Crystal & Symmetry & Functional & Formation energy [eV per atom] \\
\hline
Pt₂Hf₈N₇ & R3m, no. 160 & DFT (r2SCAN) & -1.68 \\
Mg7Zn3Ni5O15 & P1 & hybrid DFT (HSE06) & -2.09 \\
Fe5Co6Al & Immm & DFT (r2SCAN) & -0.28 \\
zircon-type YAsO4 & I41/amd & DFT (r2SCAN) & -2.62 \\